Q: What does r2SCAN+rVV10 give for a surface Zn atom (bonded to 3 O, and to Cl of the adsorbate; 1.6 Å below the adsorbate-free surface's top heavy atom) beside reacted SiMe3Cl (split into C3H10OSi (with OH from the slab, with no bond to the surface) and Cl (on Zn)) on hydroxylated w-ZnO(101̄0), 3.0 OH_t + 3.0 OH_b + 3.0 H₂O per nm² (at a coverage of 0.75/nm²) (remark: other products may be lower)?
A: The smallest bonded Zn–O distance is 1.95 angstrom, the longest Zn-O bond distance is 2.01 angstrom and the Zn–Cl(ads) bond length is 2.24 angstrom.